WMoS4 (P-6m2), +2% uniaxial strain along [11-20] by GFN1-xTB (tight binding) (remark: doubtful: it relaxed to a cell whose proportions differ from the given one's by over 8%) -> hole effective mass mh* harmonically averaged over directions 0.698 m0, energy difference ΔE with respect to the unstrained lattice 3.390 meV/atom, uniaxial tensile stress (negative in compression) 3.074 GPa
PbCd3Te4 (R3m) by PBEsol -> hole effective mass mh* harmonically averaged over directions 0.543 m0
Al3SbAs2 (P3m1) by PBEsol -> hole effective mass mh* harmonically averaged over directions 0.225 m0, Hill shear modulus 34.79 GPa, isotropic Young's modulus in the Voigt–Reuss–Hill (VRH) scheme 88.40 GPa, elastic constant C11 116.3 GPa, elastic constant C12 40.10 GPa
Si2CN4 (Aea2), +2% biaxial strain in (001), no Poisson relaxation by PBE (remark: doubtful) -> hole effective mass mh* harmonically averaged over directions 2.012 m0
cubic K2SnBr6 (Fm-3m), on the lattice of K2SeBr6 by PBE (remark: doubtful) -> hole effective mass mh* harmonically averaged over directions 1.135 m0
RbCuTiN2 (rubidium copper titanium nitride) (P-4m2), [100] axis strained uniaxially by -1.5% by PBEsol -> hole effective mass mh* harmonically averaged over directions 1.321 m0, energy difference ΔE with respect to the unstrained lattice 1.784 meV/atom, uniaxial tensile stress (negative in compression) -2.238 GPa
InGa2Al2As5 (indium gallium aluminum arsenide) (Cm), (001) in-plane biaxial strain of -1% by r2SCAN+D3(BJ) -> hole effective mass mh* harmonically averaged over directions 0.188 m0
TaNbO5 (tantalum niobium oxide) (Pm), [100] axis strained uniaxially by -2.25% by PBEsol (remark: doubtful) -> hole effective mass mh* harmonically averaged over directions 2.119 m0
GaSBr (Pmmn) by r2SCAN -> hole effective mass mh* harmonically averaged over directions 0.722 m0
Na2ZnHfO4 (C2/m) by PBE (remark: doubtful) -> hole effective mass mh* harmonically averaged over directions 1.287 m0
BaPbTi2O6 (barium lead titanium oxide) (Amm2), at the lattice parameters of BaPbSn2O6 by PBEsol -> hole effective mass mh* harmonically averaged over directions 1.506 m0
ordered Mo0.75W0.25S2 (Imm2), (010) in-plane biaxial strain of +1% by GFN1-xTB (tight binding) (remark: doubtful: it relaxed to a cell whose proportions differ from the given one's by over 8%) -> hole effective mass mh* harmonically averaged over directions 0.898 m0, energy difference ΔE with respect to the unstrained lattice 2.161 meV/atom, average in-plane stress (tensile positive) 1.940 GPa
CsLuS2O8 (C2/m), +1.5% biaxial strain in (100), no Poisson relaxation by PBE+D3(BJ) (remark: doubtful) -> hole effective mass mh* harmonically averaged over directions 4.254 m0
Ge2SbBiTe5 (P3m1) by rev-vdW-DF2 -> hole effective mass mh* harmonically averaged over directions 0.064 m0
bismuth(III) sulfide, two-dimensional structure, in-plane strain: -2%, biaxial by PBEsol -> hole effective mass mh* harmonically averaged over directions 0.448 m0, energy difference ΔE with respect to the unstrained lattice 7.044 meV/atom, average in-plane stress (tensile positive) -2.066 N/m
Sr2HfTiO6 (strontium hafnium titanium oxide) (C2/m) by LDA (remark: doubtful) -> hole effective mass mh* harmonically averaged over directions 1.751 m0
lonsdaleite (carbon) (P63/mmc) by non-SCC DFTB (tight binding) -> hole effective mass mh* harmonically averaged over directions 0.587 m0; vs measured: C (diamond, Fd-3m): hole mass = 1.1 m_e (300 K)
ordered Mg0.75Cd0.25O (Pm-3m) by r2SCAN (remark: doubtful) -> hole effective mass mh* harmonically averaged over directions 0.732 m0
CuPt-type In0.5Ga0.5P, [0001] axis strained uniaxially by +1.5% by GLLB-SC -> hole effective mass mh* harmonically averaged over directions 0.216 m0
chalcopyrite beryllium silicon nitride, [001] axis strained uniaxially by -1.6% by PBEsol -> hole effective mass mh* harmonically averaged over directions 0.723 m0, energy difference ΔE with respect to the unstrained lattice 2.021 meV/atom, uniaxial tensile stress (negative in compression) -4.677 GPa
Ag3CuS2 (Ibam) by PBE+D3(BJ) -> hole effective mass mh* harmonically averaged over directions 1.044 m0
SnSi4C5 (P3m1), -0.75% biaxial strain in the (0001) plane by vdW-DF-C09 -> hole effective mass mh* harmonically averaged over directions 0.573 m0
MgCdSnGeO6 (R3), (0001) in-plane biaxial strain of -3% by GLLB-SC -> hole effective mass mh* harmonically averaged over directions 1.748 m0
SnSi2O6 (C2), -2.4% biaxial strain in the (001) plane, other dimensions held by vdW-DF-cx -> hole effective mass mh* harmonically averaged over directions 2.843 m0, energy difference ΔE with respect to the unstrained lattice 4.601 meV/atom, average in-plane stress (tensile positive) -2.331 GPa